First-principles data

At the transition-state theory on r2SCAN+rVV10 level, the reaction Si(OH)(OtBu)3 → Si(OH)(OtBu)2* + OtBu* (Si(OH)(OtBu)3 = tris(tert-butoxy)(hydroxy)silane) at a full inhibitor layer of aniline (bound by aniline → C6H6N* + ½ H2; 2.6 per nm²), less one molecule per cell, on bare Mo(110) slab (lateral cell area 1.54 nm², under 10 Pa of gas) (remark: not checked against measurements; the product can fall back, so it assumes a further step that takes 1 s; with estimated vibrations) shows a log10 of the net turnover frequency in s⁻¹ at 150 °C, neglecting competing reactions of -17.1, a log10 of the net turnover frequency in s⁻¹ at 250 °C, neglecting competing reactions of -15.4 and a log10 of the net turnover frequency in s⁻¹ at 350 °C, neglecting competing reactions of -15.5. At the transition-state theory on ωB97M-V//r2SCAN+rVV10 level, the reaction Hf(OtBu)4 → Hf(OtBu)3* + OtBu* (Hf(OtBu)4 = tetrakis(tert-butoxo)hafnium) on clean, unfunctionalized surface of amorphous Al2O3 (lateral cell area 1.11 nm², under 10 Pa of gas) (remark: r2SCAN+rVV10 missed its lab check on sticking probabilities; an upper limit; crowded by its periodic images; no saddle was found; one patch of a glass that a learned potential made) shows a log10 of the net turnover frequency in s⁻¹ at 150 °C, neglecting competing reactions of 4.1, a log10 of the net turnover frequency in s⁻¹ at 250 °C, neglecting competing reactions of 4.0, a log10 of the net turnover frequency in s⁻¹ at 350 °C, neglecting competing reactions of 4.0 and a log10 of the net turnover frequency in s⁻¹ at 450 °C, neglecting competing reactions of 4.0. According to transition-state theory on r2SCAN+rVV10, the reaction [C7H8N]* + Ru(EtCp)2 → EtCp* + [C7H8N]Ru(EtCp) (Ru(EtCp)2 = bis(ethylcyclopentadienyl)ruthenium) at a full inhibitor layer of p-toluidine (bound by toluidine → C7H8N* + ½ H2; 4.0 per nm²) on bare Cu(111) (1.48 nm² cell, gas at 10 Pa) (remark: not checked against measurements; a higher saddle may lie on the way; a surface atom is drawn up, over an unknown barrier; an inhibitor lifts off the surface, over an unknown barrier; from a constrained structure, not a true saddle; the products lie above the transition state; with estimated vibrations) has a log10 of the net turnover frequency in s⁻¹ at 150 °C, neglecting competing reactions of -46.7, a log10 of the net turnover frequency in s⁻¹ at 250 °C, neglecting competing reactions of -37.2 and a log10 of the net turnover frequency in s⁻¹ at 350 °C, neglecting competing reactions of -30.8. At the transition-state theory on rev-vdW-DF2//r2SCAN+rVV10 level, the reaction [C4H9S]* + HfCl4 → Cl* + [C4H9S]HfCl3* at a full inhibitor layer of butanethiol (bound by BuSH → C4H9S* + ½ H2; 5.7 per nm²), less one molecule per cell, on Ru(0001) with a (2×2) overlayer of 0.25 ML O in hcp hollow sites (lateral cell area 1.76 nm², under 10 Pa of gas) (remark: not checked against measurements; from a constrained structure, not a true saddle; the reference layer relaxed to a lower form; the top may be a constrained point on the way into the layer; with estimated vibrations) shows a log10 of the net turnover frequency in s⁻¹ at 150 °C, neglecting competing reactions of -21.7, a log10 of the net turnover frequency in s⁻¹ at 250 °C, neglecting competing reactions of -17.5 and a log10 of the net turnover frequency in s⁻¹ at 350 °C, neglecting competing reactions of -14.8. According to transition-state theory on ωB97M-V//r2SCAN+rVV10, the reaction SiMe3(NHSiMe3) → SiMe3* + NHSiMe3* (with one of the surface's OH pulled off it and onto the Si, so that the unit has no bond to the surface; SiMe3(NHSiMe3) = hexamethyldisilazane) on amorphous HfO2 with 6.7 OH per nm² (1.19 nm² cell, gas at 10 Pa) (remark: r2SCAN+rVV10 missed its lab check on sticking probabilities; a product has no bond to the surface, and might desorb; one patch of a glass that a learned potential made; the product can fall back, so it assumes a further step that takes 1 s; with estimated vibrations) has a log10 of the net turnover frequency in s⁻¹ at 150 °C, neglecting competing reactions of -6.9, a log10 of the net turnover frequency in s⁻¹ at 250 °C, neglecting competing reactions of -8.7, a log10 of the net turnover frequency in s⁻¹ at 350 °C, neglecting competing reactions of -10.0 and a log10 of the net turnover frequency in s⁻¹ at 450 °C, neglecting competing reactions of -10.9. According to transition-state theory on rev-vdW-DF2//r2SCAN+rVV10, the reaction C2H3O2* → C2H3O* + O* at a full inhibitor layer of acetic acid (bound by AcOH → C2H3O2* + ½ H2; 5.6 per nm²) on pristine TiN(100) (surface cell area 1.78 nm²) (remark: r2SCAN+rVV10 missed its lab check on layers' densities and losses; faster ways of decomposing weren't searched; the product can fall back, so it assumes a further step that takes 1 s; the products may lie far above their lowest places; with estimated vibrations) has a log10 of the net turnover frequency in s⁻¹ at 150 °C, neglecting competing reactions of -23.8, a log10 of the net turnover frequency in s⁻¹ at 250 °C, neglecting competing reactions of -19.3, a log10 of the net turnover frequency in s⁻¹ at 350 °C, neglecting competing reactions of -16.2 and a log10 of the net turnover frequency in s⁻¹ at 450 °C, neglecting competing reactions of -14.0. According to transition-state theory on optB88-vdW//r2SCAN+rVV10, the reaction Hf(NMe2)4 → C8H23HfN4* + H* (by C-H scission; Hf(NMe2)4 = tetrakis(dimethylamido)hafnium) at a full inhibitor layer of diethyl disulfide (bound by Et2S2 → 2 C2H5S*; 2.7 per nm²), less one molecule per cell, on bare W(110) slab (lateral cell area 1.48 nm², under 10 Pa of gas) (remark: not checked against measurements; an unconfirmed saddle; assumes that the H is carried off; with estimated vibrations) has a log10 of the net turnover frequency in s⁻¹ at 150 °C, neglecting competing reactions of -1.2, a log10 of the net turnover frequency in s⁻¹ at 250 °C, neglecting competing reactions of -2.2 and a log10 of the net turnover frequency in s⁻¹ at 350 °C, neglecting competing reactions of -2.9. At the transition-state theory on r2SCAN+rVV10 level, the reaction HfCl4 → HfCl3* + Cl* at a full inhibitor layer of (dimethylamino)trimethylsilane (bound by SiMe3(NMe2) → SiC5H14N* + ½ H2; 1.9 per nm²), less one molecule per cell, on bare Ir(111) slab (lateral cell area 1.59 nm², under 10 Pa of gas) (remark: not checked against measurements; the product can fall back, so it assumes a further step that takes 1 s; with estimated vibrations) shows a log10 of the net turnover frequency in s⁻¹ at 150 °C, neglecting competing reactions of -3.6, a log10 of the net turnover frequency in s⁻¹ at 250 °C, neglecting competing reactions of -2.7 and a log10 of the net turnover frequency in s⁻¹ at 350 °C, neglecting competing reactions of -2.2. At the transition-state theory on r2SCAN+rVV10 level, the reaction N-H* + Hf(NMe2)4 → N-Hf(NMe2)3* + HNMe2 (Hf(NMe2)4 = tetrakis(dimethylamido)hafnium) at a full inhibitor layer of octylphosphonic acid (bound by OctPO3H2 + NH2* → PC8H18O3* + NH3; 4.3 per nm²), less one molecule per cell, on amorphous Si3N4 with 4.3 NH2 and 4.3 NH per nm² (1.16 nm² cell, gas at 10 Pa) (remark: not checked against measurements; from a constrained structure, not a true saddle; its edge-sharing tetrahedra may be unusually reactive; one patch of a glass that a learned potential made; the final products' energy is unknown; the reference layer relaxed to a lower form; the slab has a lower form; with estimated vibrations) shows a log10 of the net turnover frequency in s⁻¹ at 150 °C, neglecting competing reactions of -59.6, a log10 of the net turnover frequency in s⁻¹ at 250 °C, neglecting competing reactions of -49.5 and a log10 of the net turnover frequency in s⁻¹ at 350 °C, neglecting competing reactions of -42.6. According to transition-state theory on optB88-vdW//r2SCAN+rVV10, the reaction HfCl4 → HfCl3* + Cl* at a full inhibitor layer of 3-hexyne (bound by hexyne + H* → C6H11*; 2.8 per nm²) on Cu2O(100) model of the Cu native oxide, with 5.6 bridging OH sites per nm² (lateral cell area 1.43 nm², under 10 Pa of gas) (remark: not checked against measurements; from a constrained structure, not a true saddle; in the adsorbed product the ligand only bridges to the surface; no saddle was found; the product can fall back, so it assumes a further step that takes 1 s; with estimated vibrations) has a log10 of the net turnover frequency in s⁻¹ at 150 °C, neglecting competing reactions of 2.3, a log10 of the net turnover frequency in s⁻¹ at 250 °C, neglecting competing reactions of -0.5 and a log10 of the net turnover frequency in s⁻¹ at 350 °C, neglecting competing reactions of -2.4. At the transition-state theory on HSE06-D3(BJ)//r2SCAN+rVV10 level, the reaction Ru(tmm)(CO)3 → Ru(tmm)(CO)2* + CO (Ru(tmm)(CO)3 = tricarbonyl(trimethylenemethane)ruthenium) at a full inhibitor layer of (dimethylamino)dimethyl(octyl)silane (bound by SiMe2(nOct)(NMe2) + H* → SiC10H23* + C2H7N; 2.8 per nm²), less one molecule per cell, on amorphous SiO2 film surface with an areal OH density of 4.1/nm² (lateral cell area 1.45 nm², under 10 Pa of gas) (remark: not checked against measurements; an unconfirmed saddle; one patch of a glass that a learned potential made; the reference layer relaxed to a lower form; the separated products may be too high; the slab has a lower form; with estimated vibrations) shows a log10 of the net turnover frequency in s⁻¹ at 150 °C, neglecting competing reactions of -17.0, a log10 of the net turnover frequency in s⁻¹ at 250 °C, neglecting competing reactions of -14.1 and a log10 of the net turnover frequency in s⁻¹ at 350 °C, neglecting competing reactions of -12.1. According to transition-state theory on rev-vdW-DF2//r2SCAN+rVV10, the reaction SiMe3(NMe2) → SiMe3* + NMe2* (SiMe3(NMe2) = (dimethylamino)trimethylsilane) on bare Rh(111) slab (lateral cell area 0.99 nm², under 10 Pa of gas) (remark: this method missed its lab check on sticking probabilities; crowded by its periodic images; from a constrained structure, not a true saddle; its electronic state is in doubt; r2SCAN+rVV10's magnetism here may be an artefact; the product can fall back, so it assumes a further step that takes 1 s; with estimated vibrations) has a log10 of the net turnover frequency in s⁻¹ at 150 °C, neglecting competing reactions of 3.8, a log10 of the net turnover frequency in s⁻¹ at 250 °C, neglecting competing reactions of 0.6, a log10 of the net turnover frequency in s⁻¹ at 350 °C, neglecting competing reactions of -1.8 and a log10 of the net turnover frequency in s⁻¹ at 450 °C, neglecting competing reactions of -3.4. At the transition-state theory on rev-vdW-DF2//r2SCAN+rVV10 level, the reaction [C4H9S]* + Hf(NMe2)4 → NMe2* + [C4H9S]Hf(NMe2)3 (Hf(NMe2)4 = tetrakis(dimethylamido)hafnium) at a full inhibitor layer of butanethiol (bound by BuSH + NH2* → C4H9S* + NH3; 3.4 per nm²) on Si(100)-(2×1):NH2,H (one pair per dimer, NH2 confined to one side of the dimer row) (lateral cell area 1.18 nm², under 10 Pa of gas) (remark: not checked against measurements; with estimated vibrations) shows a log10 of the net turnover frequency in s⁻¹ at 150 °C, neglecting competing reactions of -26.2, a log10 of the net turnover frequency in s⁻¹ at 250 °C, neglecting competing reactions of -22.3 and a log10 of the net turnover frequency in s⁻¹ at 350 °C, neglecting competing reactions of -19.5. At the transition-state theory on ωB97M-V//r2SCAN+rVV10 level, the reaction MoO2(acac)2 → MoO2(acac)* + acac* (MoO2(acac)2 = bis(acetylacetonato)dioxomolybdenum) on amorphous WO3 with 4.1 OH/nm² (model of the native oxide on W) (lateral cell area 1.46 nm², under 10 Pa of gas) (remark: r2SCAN+rVV10 missed its lab check on sticking probabilities; a higher saddle may lie on the way; an approximate top, which may be no true saddle; one patch of a glass that a learned potential made; the product can fall back, so it assumes a further step that takes 1 s; with estimated vibrations) shows a log10 of the net turnover frequency in s⁻¹ at 150 °C, neglecting competing reactions of 2.0, a log10 of the net turnover frequency in s⁻¹ at 250 °C, neglecting competing reactions of -0.4, a log10 of the net turnover frequency in s⁻¹ at 350 °C, neglecting competing reactions of -3.1 and a log10 of the net turnover frequency in s⁻¹ at 450 °C, neglecting competing reactions of -5.1. According to transition-state theory on optB88-vdW//r2SCAN+rVV10, the reaction O-[C3H9Si]* + Hf(NMe2)4 → O-Hf(NMe2)3* + [C3H9Si]NMe2 (Hf(NMe2)4 = tetrakis(dimethylamido)hafnium) at a full inhibitor layer of (dimethylamino)trimethylsilane (bound by SiMe3(NMe2) + H* → SiC3H9* + C2H7N; 2.5 per nm²) on amorphous Si2N2O with 1.7 NH2, 3.4 OH and 3.4 NH per nm² (1.18 nm² cell, gas at 10 Pa) (remark: not checked against measurements; an unconfirmed saddle; its edge-sharing tetrahedra may be unusually reactive; one patch of a glass that a learned potential made; the slab has a lower form; with estimated vibrations) has a log10 of the net turnover frequency in s⁻¹ at 150 °C, neglecting competing reactions of -31.4, a log10 of the net turnover frequency in s⁻¹ at 250 °C, neglecting competing reactions of -27.2 and a log10 of the net turnover frequency in s⁻¹ at 350 °C, neglecting competing reactions of -24.3. At the transition-state theory on r2SCAN+rVV10 level, the reaction [C6H5N]H* + Ru(EtCp)2 → [C6H5N]Ru(EtCp)* + EtCpH (Ru(EtCp)2 = bis(ethylcyclopentadienyl)ruthenium) at a full inhibitor layer of aniline (bound by aniline + OH* → C6H6N* + H2O; 4.3 per nm²) on amorphous InGaZnO4 film surface with an areal OH density of 6.9/nm² (lateral cell area 1.16 nm², under 10 Pa of gas) (remark: not checked against measurements; from a constrained structure, not a true saddle; its electronic state is in doubt; one patch of a glass that a learned potential made; the final products' energy is unknown; the slab has a lower form; with estimated vibrations) shows a log10 of the net turnover frequency in s⁻¹ at 150 °C, neglecting competing reactions of -68.9, a log10 of the net turnover frequency in s⁻¹ at 250 °C, neglecting competing reactions of -56.0 and a log10 of the net turnover frequency in s⁻¹ at 350 °C, neglecting competing reactions of -47.2. According to transition-state theory on rev-vdW-DF2//r2SCAN+rVV10, the reaction Ru(EtCp)2 → C14H17Ru* + H* (by C-H scission, on the surface's metal atoms; Ru(EtCp)2 = bis(ethylcyclopentadienyl)ruthenium) at a full inhibitor layer of aniline (bound by aniline + OH* → C6H6N* + H2O; 3.8 per nm²), less one molecule per cell, on model ruthenium native oxide, disordered RuO2 on Ru(0001), OH density 3.8 per nm² (lateral cell area 1.57 nm², under 10 Pa of gas) (remark: not checked against measurements; its electronic state is in doubt; one patch of a glass that a learned potential made; other bonds change too; the inhibitors move aside, over an unknown barrier; the product can fall back, so it assumes a further step that takes 1 s; with estimated vibrations) has a log10 of the net turnover frequency in s⁻¹ at 150 °C, neglecting competing reactions of -10.4, a log10 of the net turnover frequency in s⁻¹ at 250 °C, neglecting competing reactions of -11.2 and a log10 of the net turnover frequency in s⁻¹ at 350 °C, neglecting competing reactions of -11.7.